Calculated properties

r²SCAN gives hexagonal NaScF₄ (sodium scandium tetrafluoride) in #174 a calculated bandgap energy of 6.63 eV. optB88-vdW predicts that V4AlTe8 in F-43m (on the lattice of Nb4AlTe8) has a magnetic moment of 0.53 μ_B/atom.